Calculated properties

| Compound | Space group | System | Method | Remark | Result |
|---|---|---|---|---|---|
| V3Cu | Cmmm, orthorhombic | at 20 GPa | PBEsol | without LO-TO splitting | highest-frequency Γ mode without LO–TO splitting 334 cm-1 |
| MgPb2I6 | C2/m, monoclinic | - | rVV10 | - | lowest ω_opt(Γ) (< 0 if imaginary) 13.39 cm-1 |
| Sc4TiO8 | C2/m, monoclinic | +1.5% biaxial strain in the (010) plane | rigid-ion Morse (force field) | doubtful: it relaxed to a cell whose proportions differ from the given one's by over 8% | energy relative to the unstrained structure 4.502 meV atom⁻¹; mean in-plane stress σ∥ (positive = tensile) 3.621 GPa |
| CaCu2SiAs | I4mm | - | PET-OMat-S (machine-learned potential) | - | Hill shear modulus 46.27 GPa; Young's modulus E in the Hill approximation 117.2 GPa; C11 150.0 GPa; C12 35.50 GPa; C13 56.37 GPa; C33 160.4 GPa |